Simulation summary

r2SCAN+U+rVV10 predicts that triclinic FeCl3F4 in P-1, #2 has an EFG tensor eigenvalue Vzz for Fe of 2.07 ×10²¹ V/m² and an electric field gradient asymmetry η at the iron nucleus of 0.71.